First-principles data

La2PdIn (P4/mmm, #123) was studied in r2SCAN meta-GGA, where its worst-axis ρ0λ equals 23.2 ×10⁻¹⁶ Ω m².

Within r2SCAN+rVV10, CsGdCdS3 (Cmcm, #63) is found to have an EFG tensor eigenvalue Vzz for Cs of 6.12 ×10²¹ V/m², a η of the EFG at Cs of 0.24, a magnitude of the Cs quadrupole coupling constant of 0.508 MHz, a highest pure quadrupole resonance frequency of cesium of 0.108 MHz, an EFG tensor eigenvalue Vzz for Gd of 7.84 ×10²¹ V/m² and a η of the EFG at Gd of 0.80.

Within r2SCAN meta-GGA, Ca2Pt (Fm-3m, #225) is found to have a reflectivity at 450 nm of 66 %, a reflectivity at 550 nm of 73 %, a reflectivity at 633 nm of 65 % and a reflectivity at 650 nm of 65 %.

Within r2SCAN+rVV10, C12H17BO4S (P-1, #2) is found to have a 2p-projected electron count per O site in the occupied bands of 4.5, an occupied O 2p band center relative to the valence band maximum of -4.62 eV, a 3p-projected electron count per S site in the occupied bands of 3.8 and an occupied S 3p band center relative to the valence band maximum of -3.42 eV.

Mg5Ag2Ga (Pbam, #55) was studied in r2SCAN meta-GGA, where its ΔEf equals -0.14 eV/atom.

Within HSE06 hybrid DFT, RbBiCuCl6 (C2, #5) is found to have a calculated minimum direct band gap of 2.54 eV and a calculated band gap with SOC of 2.44 eV.

CaIn6Bi2 (C2/m, #12) was studied in r2SCAN+rVV10, where its magnitude of the Bi quadrupole coupling constant equals 365 MHz and its highest pure quadrupole resonance frequency of bismuth equals 59.8 MHz.

PaNH2 (Pmmn, #59) was studied in r2SCAN meta-GGA, where its 6d-projected electron count per Pa site in the occupied bands equals 2.1, its occupied Pa 6d band center relative to the valence band maximum equals -4.41 eV, its 5f-projected electron count per Pa site in the occupied bands equals 1.5, its occupied Pa 5f band center relative to the valence band maximum equals -2.76 eV, its 2p-projected electron count per N site in the occupied bands equals 3.7 and its occupied N 2p band center relative to the valence band maximum equals -3.54 eV.

LaAgO3 (Pbcm, #57) was studied in r2SCAN meta-GGA, where its electron band mass equals 3.20 m_0.

Within HSE06 hybrid DFT, GaPaV2O8 (Cmmm, #65) is found to have a max abs(m) in V atomic spheres of 0.77 Bohr magnetons.

Within r2SCAN+U+rVV10, KAlVBr6 (P-31c, #163) is found to have a nearest-neighbour Al–Br distance of 2.51 Å, a nearest-neighbour V–Br distance of 2.63 Å and a nearest-neighbour K–Br distance of 3.21 Å.

Within r2SCAN+U, Co2Te3O7(SeO3) (Pnma, #62) is found to have a conduction-band effective mass along b of 0.85 m_0, an effective mass of electrons along the crystallographic a axis of 1.3 m_0 and a c-axis electron effective mass of 44 m_0.